compound & space group & system & method & remark & energy relative to the Immm ordering with 48% unlike pairs [meV atom⁻¹] \\
\hline
Sc$_5$In$_2$N$_7$ & Immm & Immm chemical order, 29% hetero-pairs & r²SCAN & doubtful: it includes the strain energy of another functional's geometry & -10.12 \\